Computed values

With r²SCAN, we obtain for Ga3Al3PAs5 (P3m1) a Debye temperature from elastic constants of 388.6 K.
With DFT-LDA, we obtain for AsBrCd2 (R-3m, #166) a Debye temperature from elastic constants of 190.2 K.
Calculations on MnPtSb (No. 119) with MACE-MPA-0 (machine-learned potential) (remark: not the ground state; doubtful) yield a Debye temperature from elastic constants of 230.5 K.
Calculations on Ti$_{2}$PbSrO$_{6}$ (No. 25) with GGA-PBEsol yield a Debye temperature from elastic constants of 480.8 K.
With GGA-PBE, we obtain for NiZn$_{2}$O$_{3}$ (No. 164) a Debye temperature from elastic constants of 478.5 K and a harmonic average of the effective mass of holes over crystal directions of 1.447 m_e.
In experiments on Ni (Fm-3m), the Debye temperature is 450 K (low-temperature value). With GGA-PBEsol, we obtain for Ni (No. 225) a Debye temperature from elastic constants of 515.0 K.
Calculations on ordered Sn$_{0.5}$Ge$_{0.25}$Si$_{0.25}$ (No. 25) with PET-OMat-S (machine-learned potential) yield a Debye temperature from elastic constants of 261.0 K.
Calculations on Li$_{2}$SbNbO$_{6}$ (No. 148) with GGA-PBE yield a Debye temperature from elastic constants of 658.5 K.